First-principles data

Q: What does PBEsol ΔSCF on r²SCAN geometries give for the ($\mathrm{H_{i}}$ + $\mathrm{Si_{Ga}}$) complex in CuAu-I ordered InGaAs$_{2}$ in #115 (In and Ga in alternate (001) planes (the real alloy is mostly random), charge 0, atom: Si with 1 H at 1.52 Å and 4 As at 2.38 to 2.95 Å, part of the defect) (remark: such values missed their lab check; one k-point can split like atoms by about 0.3 eV; the frozen core may make Si's shifts 10 to 20% too large)?
A: The Si 2p XPS chemical shift vs. Si on the Ga site (q = +1) is -0.66 eV.